1. low-density amorphous InGaZnO$_{4}$ (4.75 g/cm³), In atom (bonded to 4 O; to 5 O without the defect; 2.28 Å from the defect) at an O vacancy (charge +2; the missing O was bonded to 2 In and 2 Zn; nearest metals Zn at 1.9 Å, Zn at 2.3 Å, In at 2.3 Å, In at 3.0 Å and Zn at 3.3 Å): DFT (r2SCAN) (remark: such values missed their lab check, which had only other elements; a learned potential made the glass; the structure isn't a minimum in HSE06; includes a lasting rearrangement of the glass) ¹¹⁵In NQCC (C_Q) -180 MHz, EFG asymmetry parameter η 0.26